Computed values

* Ag3ZrF7 (Cm): DFT-PBEsol θD from elastic constants 184.0 K
* AgAl3 (Pmmm): rev-vdW-DF2 (remark: doubtful) average band velocity magnitude at EF 11.46 10⁵ m/s
* BaMgZnAl (F-43m), at 1.5 GPa: DFT (LDA) V/N 23.2 Å^3/atom
* Sc6AlSnC2 (Fm-3m): DFT (LDA) ΔHf -0.81 eV atom⁻¹
* LiMgCuSn (F-43m): DFT (LDA) (remark: without LO-TO splitting) highest optical phonon frequency at Γ 359 cm^-1
* AlBN2 (Cm): rev-vdW-DF2 calculated smallest direct gap 3.471 eV
* MgRu2Ge2 (I4/mmm): DFT-HSE06 calculated band gap 0.00 eV
* Mg7Sb (P-6m2): DFT-r2SCAN electronic density of states near the Fermi level (within about 0.2 eV) 0.317 states/eV per atom
* PbZnSe2 (Pmn2_1), same cell size and shape as HgZnSe2: DFT (LDA) (remark: doubtful: a control may not isolate what it is meant to, or may not be quite as described) calculated smallest direct gap 0.912 eV
* CsGaSe2 (C2/c): DFT (LDA) ΔHf -0.97 eV atom⁻¹
* MgLaMn2Al (F222): DFT-r2SCAN (remark: doubtful: it relaxed to a cell whose proportions differ from the given one's by over 8%) calculated band gap 0.00 eV
* Co2AlGe (P4/mmm), same cell size and shape as Co2AlSi: DFT-r2SCAN (remark: without LO-TO splitting) highest optical phonon frequency at Γ 400 cm^-1